At the HSE06 level, Cr(Ga) in zinc-blende gallium monoarsenide in F4̄3m, #216 (charge 0, spin 3/2, about C3v symmetry, nucleus: As with 4 Ga at 2.45 Å, 6.14 Å from the atom with the most spin, mean of 3 alike) (remark: the isotropic part lacks core polarization; in a test radical the isotropic part was over 25% off the all-electron value) shows a ⁷⁵As isotropic hyperfine coupling constant a_iso of 7.16 MHz and an axial hyperfine interaction parameter b for ⁷⁵As (where A∥ = a + 2b) of 0.27 MHz.